Crystal  Case  Method  Remark  Binding energy (positive if bound) relative to interstitial F 4.0 Å into the amorphous HfO2 (Fermi level at the VBM of amorphous InGa3Zn2O8) [eV]  Binding energy (positive if bound) relative to interstitial F 4.0 Å into the amorphous HfO2 (Fermi level at mid-gap of amorphous InGa3Zn2O8) [eV]  Binding energy (positive if bound) relative to interstitial F 4.0 Å into the amorphous HfO2 (Fermi level at the CBM of amorphous InGa3Zn2O8) [eV]
F-decorated O vacancy near the interface of amorphous HfO₂ on amorphous InGa₃Zn₂O₈  5.8 Å into the amorphous HfO2 from interface 1  HSE06  one site in one model; a lower structure may be missing; not checked against measurements  -1.63  1.23  1.41